Calculated properties

[HSE06] ThOsH6 (space group R-3m), at 6 GPa: calculated smallest direct gap = 3.713 eV